TiAl3 (R-3m), neutral Al vacancy (next to 9 Al and 3 Ti), 36-atom cell by PBEsol => near-Fermi-level density of states (DOS, window half-width ≈ 0.4 eV) 0.623 states/eV per atom
ZrW2Cr2MoN6 (P312) by PBEsol => near-Fermi-level density of states (DOS, window half-width ≈ 0.4 eV) 0.560 states/eV per atom
ordered Ba0.25Ca0.75Al2 (Cm), neutral Ca self-interstitial, supercell size: 36 atoms by HSE06 => near-Fermi-level density of states (DOS, window half-width ≈ 0.4 eV) 0.412 states/eV per atom
LaYRu4 (F-43m), neutral Ru vacancy, supercell size: 24 atoms by HSE06 => near-Fermi-level density of states (DOS, window half-width ≈ 0.4 eV) 0.719 states/eV per atom
rutile VO2 (P42/mnm), Fe substituting for V, 1 in 8 by r²SCAN => near-Fermi-level density of states (DOS, window half-width ≈ 0.4 eV) 0.409 states/eV per atom, net spin magnetic moment per cell 11 μB, largest on-site spin moment 3.931 μB
Ni6Cu5Al (Immm) by OFR2 => near-Fermi-level density of states (DOS, window half-width ≈ 0.4 eV) 1.091 states/eV per atom
Hf3Cu4Si2 (P-62m) by PBEsol => near-Fermi-level density of states (DOS, window half-width ≈ 0.4 eV) 0.337 states/eV per atom
Sn2Ge3C (P3m1), N substitutional on C, substituted fraction x = 1/4 by PBEsol => near-Fermi-level density of states (DOS, window half-width ≈ 0.4 eV) 0.189 states/eV per atom
TaNb12Sb3 (Pmmm) by LAK => near-Fermi-level density of states (DOS, window half-width ≈ 0.4 eV) 0.678 states/eV per atom
Co7Ge2Si2 (P-6m2) by OFR2 => near-Fermi-level density of states (DOS, window half-width ≈ 0.4 eV) 0.971 states/eV per atom, degree of spin polarisation around EF -38.32 %, largest on-site spin moment 1.453 μB
ordered Ge0.125Si0.875 (R-3m), Al substitutional on Si (next to 6 Si), substituted fraction x = 1/28 by r²SCAN => near-Fermi-level density of states (DOS, window half-width ≈ 0.4 eV) 0.452 states/eV per atom
Ni6HfGe4 (P-6m2), Au substitutional on Ni (11-fold site), substituted fraction x = 1/18 by r2SCAN+rVV10 => near-Fermi-level density of states (DOS, window half-width ≈ 0.4 eV) 0.465 states/eV per atom
Sc2V2GeSi (P4mm), Sb substitutional on Ge, substituted fraction x = 1/4 by r²SCAN => near-Fermi-level density of states (DOS, window half-width ≈ 0.4 eV) 0.617 states/eV per atom, degree of spin polarisation around EF 3.67 %, net spin magnetic moment per cell 4.935 μB, largest on-site spin moment 0.285 μB
Ni2GaSi (P4/mmm), Zn substitutional on Ni, substituted fraction x = 1/16 by LDA => near-Fermi-level density of states (DOS, window half-width ≈ 0.4 eV) 0.280 states/eV per atom
Co2ZrSi2 (I4/mmm), Hf substitutional on Co, substituted fraction x = 1/10 by r²SCAN => near-Fermi-level density of states (DOS, window half-width ≈ 0.4 eV) 0.506 states/eV per atom
Ta (Pm-3n) by r²SCAN => near-Fermi-level density of states (DOS, window half-width ≈ 0.4 eV) 0.939 states/eV per atom
Ba2Zn3In4Sn (P-4m2), Sr substitutional on Ba, Sr doping level: 10% by HSE06 => near-Fermi-level density of states (DOS, window half-width ≈ 0.4 eV) 0.341 states/eV per atom
Ag2CuAlSe4 (I-4) by EV93 => near-Fermi-level density of states (DOS, window half-width ≈ 0.4 eV) 0.622 states/eV per atom
Ag2PO4 (I4/mmm), neutral Ag vacancy, supercell size: 28 atoms by r²SCAN => near-Fermi-level density of states (DOS, window half-width ≈ 0.4 eV) 0.392 states/eV per atom
Mo4GaTe4S4 (I-4m2), Se substitutional on S, substituted fraction x = 1/8 by r²SCAN => near-Fermi-level density of states (DOS, window half-width ≈ 0.4 eV) 0.453 states/eV per atom, degree of spin polarisation around EF -25.86 %, net spin magnetic moment per cell 1.986 μB, largest on-site spin moment 0.262 μB
orthorhombic CaVO3 (Pnma), Bi substitutional on Ca, substituted fraction x = 1/8 by GAM => near-Fermi-level density of states (DOS, window half-width ≈ 0.4 eV) 0.441 states/eV per atom, degree of spin polarisation around EF 92.75 %, largest on-site spin moment 1.195 μB
Ba2SrInO (P4/mmm), Y substitutional on Ba, substituted fraction x = 1/12 by HSE06 => near-Fermi-level density of states (DOS, window half-width ≈ 0.4 eV) 0.475 states/eV per atom
Sc3Sn2Si3 (P-62m) by PBEsol => near-Fermi-level density of states (DOS, window half-width ≈ 0.4 eV) 0.406 states/eV per atom
Ba5Ca (P4/mmm), neutral Ca self-interstitial, supercell size: 24 atoms by r2SCAN+SOC => near-Fermi-level density of states (DOS, window half-width ≈ 0.4 eV) 1.436 states/eV per atom